AgZnAuSiS<sub>4</sub>(110) (No. 82) by r2SCAN+rVV10 => surface energy per unit area 0.60 J m-2
MgGaGeN<sub>3</sub> (No. 8), C<sub>N</sub> center by r2SCAN, against HSE06's band edges => donor transition level below the conduction band minimum 2.96 eV, acceptor transition level of the dopant relative to the valence-band maximum 1.75 eV, depth of the defect's deepest level from the nearer band edge 1.48 eV
NiBe3 (Pm-3m) by r2SCAN => shear modulus μ 74 GPa, tensile modulus 191 GPa
Ba<sub>7</sub>Rh<sub>2</sub>Bi(110) (No. 36) by RPBE (remark: relaxed again to a volume 11% larger than its try's) => E<sub>ads</sub>(N) from RPBE -0.43 eV
InTa<sub>2</sub>S<sub>4</sub>(010) (No. 25) by r2SCAN => work function Φ 4.05 eV
Mg3(PO4)2 (P21/c) by DD-r2SCANH => computed E<sub>g</sub> 9.05 eV
BaY2MnO5 (Pnma) by r2SCAN+U => net spin moment 0.00 μB/atom
CsKCuPO<sub>4</sub> (No. 19) by r2SCAN => theoretical density 4.02 g/cc, decomposition energy (negative if stable) 53 meV per atom, E<sub>coh</sub> 4.54 eV per atom
RuOs<sub>2</sub>Te<sub>6</sub> (No. 61) by r2SCAN+rVV10 => theoretical density 10.44 g/cc, decomposition energy (negative if stable) 3 meV per atom, E<sub>coh</sub> 4.56 eV per atom
CdGaAlGeP4 (I-4) by r2SCAN => B<sub>0</sub> 81 GPa
Ni<sub>3</sub>Al<sub>4</sub>O<sub>9</sub> (No. 12) by HSE06 => computed E<sub>g</sub> 4.76 eV
AgCu9Be5Si5Te20 (I-4), (310) surface by r2SCAN+rVV10 (remark: may be polar) => surface energy per unit area 0.58 J m-2
SrPtO<sub>3</sub> (No. 62) by r2SCAN => mean atomic volume 12.5 Å³/atom
Sc5RhPd3Cu (P4/nmm) by r2SCAN => mean atomic volume 17.5 Å³/atom
K<sub>3</sub>Mg<sub>3</sub>SbAs<sub>2</sub> (No. 67) by r2SCAN+rVV10 => B<sub>0</sub> 29 GPa
SrLaInS4 (Pnma) by an optimally tuned hybrid with spin-orbit coupling => computed E<sub>g</sub> 2.94 eV
LuCl<sub>2</sub> (No. 194) by r2SCAN+D4 => net spin moment 0.00 μB/atom
BaZn<sub>15</sub>S<sub>16</sub> (No. 6) by r2SCANh => theoretical density 4.12 g/cc
Sc<sub>2</sub>Hf<sub>3</sub>N<sub>5</sub> (No. 139) by r2SCAN => B<sub>0</sub> 255 GPa
chalcopyrite MgSiP<sub>2</sub> (No. 122), B<sub>Si</sub> center by the study of a defect (r2SCAN, along one configuration coordinate) => full width at half-maximum (FWHM) of the defect-related PL band at 300 K 0.34 eV, Huang-Rhys factor of the defect 7.7
Ca<sub>2</sub>SnS<sub>4</sub> (No. 62) by r2SCAN+rVV10 => shear modulus μ 19 GPa, tensile modulus 49 GPa
WPt<sub>2</sub>(013) (No. 71) by PBEsol => surface energy per unit area 2.70 J m-2
W<sub>3</sub>Te<sub>4</sub> (No. 148) by r2SCAN+rVV10 (remark: without spin-orbit coupling) => computed E<sub>g</sub> 0.00 eV
Ca<sub>2</sub>TiO<sub>4</sub> (No. 55) by HSE06 => net spin moment 0.00 μB/atom